crystal & space group & case & functional & result & measured \\
\hline
InAl7Sb8 & C2 & - & r2SCAN+rVV10 & volumetric mass density 4.45 g/cc; formation energy with respect to competing phases 1 meV per atom; atomisation energy per atom 3.43 eV/atom & - \\
Ho6ScSe8(100) & Fm-3m & - & DFT (r2SCAN) & specific surface energy 0.58 J/m² & - \\
TiV(PO4)3 & R-3 & - & r2SCAN+U+rVV10 & total magnetic moment per atom 0.00 μ_B/atom & - \\
NaBeAlTe3(010) & Cc & - & r2SCAN+rVV10 & specific surface energy 0.37 J/m² & - \\
ZnInO(BO3) & Pnma & - & hybrid DFT (HSE06) & calculated E_gap 3.81 eV & - \\
W4Ga2C3 & P-6m2 & - & DFT (r2SCAN) & formation energy -0.06 eV/atom & - \\
InGa15N16 & I-43m & - & the study of doping limits (r2SCAN, against HSE06's band edges) & p-type pinning level E_pin − E_VBM -0.32 eV; n-type dopability limit below the conduction-band minimum (CBM) -1.16 eV & - \\
Ta4BeSi3As4 & Pm & - & DFT (r2SCAN) & volumetric mass density 9.83 g/cc; formation energy with respect to competing phases 107 meV per atom; atomisation energy per atom 5.49 eV/atom; density of states at the Fermi level 0.23 per eV per atom & - \\
germanium(II) sulfide (GeS) & I4_1/acd & - & r2SCAN+rVV10 & volumetric mass density 3.21 g/cc; formation energy with respect to competing phases 72 meV per atom; atomisation energy per atom 3.80 eV/atom & GeS (Pnma): cohesive energy 715 kJ/mol (heats of formation); GeS (amorphous): density 3.31 g/cm³ \\
Fe5Pt4(001) & C2/m & slab: large & RPBE & adsorption energy of atomic oxygen at the GGA-RPBE level 1.30 eV & - \\
ScAu2Al & Fm-3m & - & DFT (r2SCAN) & total magnetic moment per atom 0.00 μ_B/atom & - \\
tantalum orthoborate (TaBO4) & I4_1/a & (110) surface plane & DFT (r2SCAN) & specific surface energy 0.66 J/m² & - \\
Co2Ni5Ga4Sb4 & R-3m & - & DFT (r2SCAN) & volumetric mass density 8.62 g/cc; formation energy with respect to competing phases 47 meV per atom; atomisation energy per atom 3.86 eV/atom; density of states at the Fermi level 0.41 per eV per atom & - \\
LiHCO3 & P21/c & - & r2SCAN+rVV10 & formation energy -1.65 eV/atom & - \\
PdPt3Hg4 & P4/mmm & (421) surface & DFT (PBEsol) & specific surface energy 1.15 J/m² & - \\
orthorhombic erbium ultraphosphate & - & - & DFT (r2SCAN) & shear elastic modulus 38 GPa; Young's modulus E 97 GPa & - \\
FeGa2O4 & I4_1/amd & - & r2SCAN+U & formation energy -1.99 eV/atom & - \\
Zr2Pd2N & P-3m1 & - & DFT (r2SCAN) & formation energy -0.98 eV/atom & - \\
Mg23GeN16(010) & P1 & - & DFT (r2SCAN) & specific surface energy 1.27 J/m² & - \\
Mg6CoO7 & R-3 & ion: O, by: vacancy, directions: 1 & a learned potential (on structures that it relaxed and DFT didn't) & E_m(V_O) along the lowest-barrier path (MLIP) 2.09 eV & - \\
YNiZn11(021) & C2/m & spin-unpolarized & DFT (r2SCAN) & specific surface energy 1.22 J/m² & - \\
Sb5Te & C2/m & - & r2SCAN+D4 & shear elastic modulus 15 GPa; Young's modulus E 37 GPa & - \\
Y2Ge2SCl & P4/nmm & - & r2SCAN+rVV10 & shear elastic modulus 57 GPa; Young's modulus E 138 GPa & - \\
Ba5In3HfTa3O18 & P2_1/m & neutral point defect Vac_In & DFT (r2SCAN) & total magnetic moment difference (cell with one vacancy minus perfect cell) 1 μ_B & - \\